Calculated properties

DFT (r2SCAN) gives LaPdGe2 (No. 71) a unscreened plasma energy of free electrons of 3.44 eV, a least unscreened plasma energy over polarisations of 2.48 eV, a lowest plasmon of 14.82 eV, a sunlight absorbed by an opaque piece of 46 %, a daylight through a 10 nm film of 27 % and a width of hyperbolic range of 0.00 eV.
DFT (r2SCAN) gives Hf6IrTe2 (No. 189) an electrons per atom (filled shells, Hf 5d) of 3.2, a band centre from the Fermi level (filled shells, Hf 5d) of -2.41 eV, an electrons per atom (filled shells, Ir 5d) of 7.8, a band centre from the Fermi level (filled shells, Ir 5d) of -3.74 eV, an electrons per atom (filled shells, Te 5s) of 1.5 and a band centre from the Fermi level (filled shells, Te 5s) of -13.62 eV.
DFT (r2SCAN) predicts that Ba2(BO3)Br (No. 164) has a distance to the next valence band of 0.17 eV.
DFT (r2SCAN) predicts that LaScSn (No. 129) has a states at the Fermi level of 0.61 per eV per atom.
r²SCAN+rVV10 predicts that Cs4ZnBi2 (No. 20) has a nearest neighbours (Zn–Bi) of 2.55 Å, a nearest neighbours (Cs–Bi) of 3.82 Å and a nearest neighbours (Cs–Zn) of 3.82 Å.
DFT (r2SCAN) predicts that Cr2Pd4Au3 (C2/m) has an elastic constant (C46) of -0.4 GPa.
DFT (r2SCAN) predicts that NaAcPdO3 (No. 71) has a mean Bader charge (Na) of 0.86 e, a mean Bader charge (Pd) of 0.73 e, a mean Bader charge (Ac) of 2.24 e and a mean Bader charge (O) of -1.28 e.
DFT (r2SCAN) gives Sm3Co2Ge4 (No. 12) a bulk modulus of 92 GPa.
r²SCAN+rVV10 predicts that BaAg2GeSe2S2 (No. 5) has an elastic constant (C46) of -0.8 GPa.
DFT (r2SCAN) gives ZrPtGa2 (No. 63) a mean Bader charge (Zr) of 1.61 e, a mean Bader charge (Pt) of -1.65 e and a mean Bader charge (Ga) of 0.02 e.
hybrid DFT (HSE06) predicts that GaAl7O12 (No. 148) has a calculated band gap with spin-orbit coupling of 7.41 eV.
DFT (r2SCAN) predicts that Mg5Zn2Sn (No. 140) has a unscreened plasma energy of free electrons of 5.36 eV, a least unscreened plasma energy over polarisations of 5.20 eV, a lowest plasmon of 12.08 eV, a plasmonic quality −ε1/ε2 at 633 nm of 1.0, a sunlight absorbed by an opaque piece of 22 % and a daylight through a 10 nm film of 18 %.
r²SCAN+U predicts that NaMoSiO5 (No. 15) has a quadrupole coupling size (Mo) of 5.78 MHz, a highest NQR line (Mo) of 1.60 MHz, a field gradient Vzz (Si) of -0.62 ×10²¹ V/m² and a field gradient's asymmetry (Si) of 0.96.
r²SCAN+rVV10 gives C15H18O5S2 (No. 9) a hole mass (at 2° from a) of 8.4 m_e.
r²SCAN+rVV10 predicts that SnGeSe2 (No. 31) has a bulk over shear modulus of 1.49, a longitudinal sound speed of 3.15 km/s, a transverse sound speed of 1.88 km/s, a mean sound speed of 2.08 km/s, a Debye temperature of 210 K and a minimum lattice thermal conductivity of 0.45 W/(m K).
DFT (r2SCAN) predicts that Pt2ZnIn2 (P-3m1) has a reflectance (450 nm) of 54 %, a reflectance (550 nm) of 46 %, a reflectance (633 nm) of 39 % and a reflectance (650 nm) of 41 %.
r²SCAN+rVV10 gives CsNpCl6 (R-3m) a hole mass (in the ab plane) of 12 m_e.
DFT (r2SCAN) predicts that BaZn3ScGaO7 (No. 186) has a gap slope with pressure of 22.6 meV/GPa, a calculated gap slope with log volume of -3.11 eV, a calculated least direct gap slope with log volume of -3.11 eV and a hydrostatic bulk modulus of 138 GPa.
DFT (r2SCAN) predicts that trirubidium hydrogen diselenate (No. 15) has an elastic constant (C44) of 14.5 GPa, an elastic constant (C55) of 13.6 GPa, an elastic constant (C66) of 10.4 GPa, an elastic constant (C15) of 0.6 GPa, an elastic constant (C25) of 5.4 GPa and an elastic constant (C35) of -1.2 GPa.
DFT (r2SCAN) predicts that Y8NiIn3 (No. 186) has an energy of formation of -0.46 eV/atom.
r²SCAN+U+rVV10 shifted to the HSE06 gap predicts that Rb2LiCrBr6 (No. 164) has a refractive index at 589 nm (across c) of 1.95 and a refractive index at 589 nm (along c) of 1.93.
DFT (r2SCAN) gives CaFe2Al9 (No. 191) a field gradient Vzz (Ca) of -0.93 ×10²¹ V/m², a field gradient's asymmetry (Ca) of 0.00, a quadrupole coupling size (Ca) of 0.922 MHz, a highest NQR line (Ca) of 0.198 MHz, a field gradient Vzz (Fe) of 6.97 ×10²¹ V/m² and a field gradient's asymmetry (Fe) of 0.00.
DFT (r2SCAN) gives BaNiRuO6 (C2) a mean spins with what they induce (Ni) of 0.89 μB and a mean spins with what they induce (Ru) of 0.75 μB.
DFT (r2SCAN) predicts that Cr2CoPd9 (No. 123) has an energy of formation of -0.10 eV/atom.
r²SCAN+rVV10 predicts that C2H9Ag2N2S3Sb (No. 7) has an electrons per atom (filled shells, Ag 4d) of 9.8, a band centre from the valence band top (filled shells, Ag 4d) of -3.19 eV, an electrons per atom (filled shells, Sb 5s) of 1.7, a band centre from the valence band top (filled shells, Sb 5s) of -8.84 eV, an electrons per atom (filled shells, Sb 5p) of 2.2 and a band centre from the valence band top (filled shells, Sb 5p) of -3.44 eV.
DFT (r2SCAN) predicts that Zr4RhZn (No. 97) has an interband ε2 (0.5 eV) of 149, an interband ε2 (0.75 eV) of 87, an interband ε2 (1 eV) of 53, an interband ε2 (1.25 eV) of 37, an interband ε2 (1.5 eV) of 30 and an interband ε2 (2 eV) of 19.
DFT (r2SCAN) predicts that Rh2MnSi (No. 123) has a net moment of 0.00 μB/atom.
DFT (r2SCAN) gives Na2MnGaS4 (I-4) an energy above hull of 60 meV/atom, a cohesive energy of 3.59 eV/atom and a density of 2.87 g/cm³.
DFT (r2SCAN) gives FeRuRhSn (No. 216) an absorption of a small sphere in water (400 to 700 nm) of 11 μm²/μm³ and an absorption of a small sphere in water (700 to 1350 nm) of 3.6 μm²/μm³.
r²SCAN+U predicts that BaCo(SeO3)2 (Pnma) has a field gradient Vzz (Ba) of 13.6 ×10²¹ V/m², a field gradient's asymmetry (Ba) of 0.13, a quadrupole coupling size (Ba) of 77.5 MHz, a highest NQR line (Ba) of 38.8 MHz, a field gradient Vzz (Co) of 9.53 ×10²¹ V/m² and a field gradient's asymmetry (Co) of 0.43.
DFT (r2SCAN) predicts that MnCoIrSn (No. 216) has a net moment of 1.28 μB/atom.
DFT (r2SCAN) gives Y5Rh4Pt (No. 123) an absorption of a small sphere in water (400 to 700 nm) of 25 μm²/μm³ and an absorption of a small sphere in water (700 to 1350 nm) of 6.0 μm²/μm³.